orthorhombic Li₂NiAl₄ intermetallic (Cmcm) by r²SCAN → maximum zone-center phonon frequency without the nonanalytic correction 439 cm⁻¹, wavenumber of the softest optical phonon 92 cm⁻¹, r.m.s. frequency √⟨ω²⟩ of the vibrational modes 274 cm⁻¹